## PdV<sub>4</sub>S<sub>8</sub> (space group I-4m2, tetragonal), neutral sulfur-site vacancy (4-fold site), 26-atom cell, from the pure elements
DFT-PBEsol results
defect formation enthalpy ΔH<sub>f</sub>: 1.69 eV

## NbMoSn2S8 (space group Pmm2), neutral S vacancy (next to 1 Nb and 2 Sn), 24-atom cell, from the pure elements
MACE-MPA-0 (machine-learned potential) results
remark: doubtful: it includes the strain energy of another functional's geometry
defect formation enthalpy ΔH<sub>f</sub>: 0.27 eV

## Zr<sub>4</sub>C<sub>2</sub>SbS (space group P-6m2, hexagonal), neutral sulfur-site vacancy, 32-atom cell, from the pure elements
r2SCAN+SOC results
defect formation enthalpy ΔH<sub>f</sub>: 4.56 eV

## WZn<sub>2</sub>CuO<sub>6</sub> (space group P1, triclinic), neutral zinc-site vacancy (5-fold site), 30-atom cell, from the pure elements
DFT-PBEsol results
defect formation enthalpy ΔH<sub>f</sub>: 3.43 eV

## indium(III) arsenate (space group Cmcm, orthorhombic), neutral oxygen-site vacancy (3-fold site), 36-atom cell, from the pure elements
r2SCAN+D3(BJ) results
remark: doubtful: it includes the strain energy of another functional's geometry
defect formation enthalpy ΔH<sub>f</sub>: 3.35 eV

## WNbTiN<sub>3</sub> (space group P-6, hexagonal), neutral niobium-site vacancy, 36-atom cell, from the pure elements
SevenNet-0 (machine-learned potential) results
defect formation enthalpy ΔH<sub>f</sub>: 1.40 eV

## ordered Ba<sub>0.75</sub>Ca<sub>0.25</sub>Te (space group Cmmm, orthorhombic), neutral calcium-on-barium antisite defect (site 2 of 2), 32-atom cell, from the pure elements
DFT-r2SCAN results
defect formation enthalpy ΔH<sub>f</sub>: 0.46 eV

## AlPt<sub>4</sub>Sr<sub>2</sub>Si<sub>3</sub> (space group P-4m2, tetragonal), neutral platinum-site vacancy (site 3 of 3), 30-atom cell, from the pure elements
r2SCAN+SOC results
remark: doubtful: it includes the strain energy of another functional's geometry
defect formation enthalpy ΔH<sub>f</sub>: 2.85 eV

## TiNb5C3 (space group R3), neutral C vacancy, 36-atom cell, from the pure elements
DFT-r2SCAN results
defect formation enthalpy ΔH<sub>f</sub>: 2.91 eV

## CdTlF<sub>2</sub>Cl (space group P4mm, tetragonal), neutral hydrogen interstitial, 30-atom cell, from the pure elements
DFT-r2SCAN results
remark: doubtful: it includes the strain energy of another functional's geometry
defect formation enthalpy ΔH<sub>f</sub>: 2.08 eV

## Ga<sub>3</sub>In<sub>5</sub>As<sub>4</sub>Sb<sub>4</sub> (space group P1, triclinic), neutral gallium-on-indium antisite defect (site 2 of 5), 32-atom cell, from the pure elements
WC results
remark: doubtful: it includes the strain energy of another functional's geometry
defect formation enthalpy ΔH<sub>f</sub>: -0.21 eV

## NbTaAg<sub>6</sub>S<sub>8</sub> (space group P-4m2, tetragonal), neutral niobium-on-silver antisite defect (site 2 of 3), 32-atom cell, from the pure elements
vdW-DF-cx results
remark: doubtful: it includes the strain energy of another functional's geometry
defect formation enthalpy ΔH<sub>f</sub>: 0.23 eV

## In<sub>7</sub>As<sub>6</sub>Sb (space group P1, triclinic), neutral indium-site vacancy (site 1 of 7), 28-atom cell, from the pure elements
r2SCAN+D3(BJ)-ATM results
remark: doubtful: it includes the strain energy of another functional's geometry
defect formation enthalpy ΔH<sub>f</sub>: 3.57 eV

## AlZn<sub>2</sub>MgCa (space group I-4m2, tetragonal), neutral magnesium self-interstitial, 25-atom cell, from the pure elements
r2SCAN+rVV10 results
defect formation enthalpy ΔH<sub>f</sub>: 2.02 eV

## ZnAuPd<sub>2</sub> (space group P4/mmm, tetragonal), neutral gold-on-zinc antisite defect, 32-atom cell, from the pure elements
BLYP results
remark: doubtful: it includes the strain energy of another functional's geometry
defect formation enthalpy ΔH<sub>f</sub>: 1.62 eV

## Bi2OS2 (space group Cmc21), neutral S vacancy (3-fold site), 30-atom cell, from the pure elements
DFT-PBEsol results
defect formation enthalpy ΔH<sub>f</sub>: 1.81 eV

## Mo<sub>3</sub>WSe<sub>2</sub>Te<sub>6</sub> (space group Cm, monoclinic), neutral tungsten-on-molybdenum antisite defect (site 2 of 3), 24-atom cell, from the pure elements
SevenNet-l3i5 (machine-learned potential) results
remark: doubtful: it includes the strain energy of another functional's geometry
defect formation enthalpy ΔH<sub>f</sub>: 0.48 eV

## Rb3NaRu2O8 (space group P-3m1), neutral O vacancy (2-fold site), 42-atom cell, from the pure elements
DFT-PBEsol results
defect formation enthalpy ΔH<sub>f</sub>: 2.22 eV

## In<sub>2</sub>PdPtBa (space group P4/nmm, tetragonal), neutral palladium-site vacancy, 30-atom cell, from the pure elements
rev-vdW-DF2 results
remark: doubtful: it includes the strain energy of another functional's geometry
defect formation enthalpy ΔH<sub>f</sub>: 0.81 eV

## TiNbSn4 (space group I4/mcm), neutral Nb-on-Sn antisite, 24-atom cell, from the pure elements
DFT-PBEsol results
defect formation enthalpy ΔH<sub>f</sub>: 1.42 eV

## pentacopper silicide (space group P-62m, hexagonal), neutral copper-site vacancy (next to 10 Cu and 2 Si), 36-atom cell, Si-rich
DFT (LDA) results
remark: doubtful: it includes the strain energy of another functional's geometry
defect formation enthalpy ΔH<sub>f</sub>: 1.40 eV

## Al<sub>3</sub>RuTa<sub>2</sub> (space group P6<sub>3</sub>/mmc, hexagonal), neutral tantalum-on-ruthenium antisite defect, 36-atom cell, from the pure elements
MS1 results
remark: doubtful: it includes the strain energy of another functional's geometry
defect formation enthalpy ΔH<sub>f</sub>: 2.24 eV

## Al<sub>2</sub>NbZr<sub>3</sub>C<sub>2</sub> (space group P3m1, trigonal), neutral zirconium-on-niobium antisite defect, 32-atom cell, from the pure elements
DFT-HSE06 results
remark: doubtful: it includes the strain energy of another functional's geometry
defect formation enthalpy ΔH<sub>f</sub>: -0.41 eV

## ScZrZn2 (space group Fm-3m), neutral Zr-on-Sc antisite, 32-atom cell, from the pure elements
DFT (LDA) results
remark: doubtful: it includes the strain energy of another functional's geometry
defect formation enthalpy ΔH<sub>f</sub>: 0.10 eV